Simulation summary

DFT-PBEsol gives substitutional bromine on the selenium site (site 1 of 2) in Ga3InSe2S2 in P3m1 (x_Br = 12.5%) (remark: doubtful: the moment doesn't fit the electron count, so bands are partly filled on this k-mesh) a total magnetization of the cell of 0.556 μB and a largest local magnetic moment (spin contribution) of 0.048 μB.

PET-OMAD-S (machine-learned potential) predicts that fluorite-type Al2Cu in Fm-3m has an E_form of -0.18 eV per atom. Measurements on Al2Cu (θ, I4/mcm) find a formation enthalpy of -40.2 kJ/mol.

AM05 predicts that Ga2ZnNa6 in C2/m has a density of states within about 0.4 eV of the Fermi energy of 0.419 states/eV per atom.

SevenNet-0 (machine-learned potential) gives Mo2CrVN4(11-20) in P-3m1 (7.0-Å-thick slab) a γ_surf of 1.61 J m⁻².

DFT-PBEsol gives orthorhombic Ca3NAs(001) (6.6-Å-thick slab) an E_vac − E_CBM of 1.60 eV.

DFT-PBEsol predicts that AlInPAs in Cm (remark: doubtful) has a static k value of 12.9.

DFT-PBEsol gives Cr2Nb2CN(110) in P4mm (8.6-Å-thick slab) (remark: doubtful) a workfunction of 4.21 eV.

DFT-r2SCAN gives Sn substituting for Ga in GaAl3As3Bi in R3m (1 in 4) a substitution energy of 1.42 eV.

revTPSS gives a (11-20)-oriented film of CuLaO2 (with a thickness of about 8 Å) an E_vac − E_CBM of 1.41 eV.

r²SCAN+D3(BJ)-ATM gives a free-standing 2D crystal of WNbS2Se2 in Cm (1 ML) a calculated electronic band gap of 0.00 eV.

DFT (LDA) gives β-Si3N4(0001) (5.8-Å-thick slab) an ionization potential (IP) of 6.36 eV.

r²SCAN+D3(BJ) predicts that the (11-20) surface of Cd2AsCl in P3m1 (4.4 Å film) has an ionization potential (IP) of 5.74 eV.